HSE12 gives a neutral Nb vacancy defect in TaNb₂W₅ (I4/mmm) (32 atoms/cell) a density of states within about 0.4 eV of the Fermi level of 0.473 states/eV per atom.

HSE predicts that the (010) Sr₂PdAuIn₄ surface (Amm2) (thickness t = 11.4 Å) (remark: doubtful: it includes the strain energy of another functional's geometry) has a surface energy of 0.85 J/m2.

r²SCAN gives a Cd-on-In substitution (site 5 of 6) in Au₅In₆Sb₄ (P1) (1/12 substitution) a substitution energy of -0.04 eV.

HSE predicts that a neutral Pd antisite on the Ag site (8-fold site) in PdAgO₃ (Cmmm) (relative to the pure elements, supercell of 30 atoms) (remark: doubtful: it includes the strain energy of another functional's geometry) has a defect formation energy of -0.54 eV.

HSE predicts that a N-on-C substitution (site 6 of 7) in Ti₂Si₅C₇ (R3m) (3.57% N doping) (remark: doubtful) has a net spin moment of the cell of 1 μB.

r²SCAN gives the (111) vacancy-ordered double perovskite cesium tellurium bromide surface (Fm3̄m) (thickness t = 18.8 Å) a surface energy of 0.08 J/m2.

GGA-PBEsol gives the (010) Mg₂Cu surface (Fddd) (thickness t = 4.5 Å) a work function of 3.63 eV.

BLYP predicts that a Pb-on-Tl substitution in Tl₂ReCl₆ (Fm3̄m) (1/8 substitution) (remark: not the ground state; doubtful: it includes the strain energy of another functional's geometry) has a substitution energy of 1.10 eV.

GGA-PBEsol gives a Sn-on-Ga substitution in CaPtPdGa₂ (I4̄m2) (1/10 substitution) a substitution energy of 0.42 eV.

r²SCAN gives neutral Xe at an interstitial site in Cs₂GeSe₄ (P1̄) (28 atoms/cell) a largest shift of a host atom of 0.437 Å.

r²SCAN predicts that a neutral Ta vacancy in TaW3N4 (Pmm2) (32-atom cell) has a mean outward shift of the defect site's first shell of neighbours of 0.088 Å and a largest shift of a host atom of 0.105 Å.

r²SCAN predicts that Ga₄Al₃As₇ (P1) has a computed widest gap near the Fermi level of 1.560 eV and a computed gap between filled and empty levels of 1.560 eV.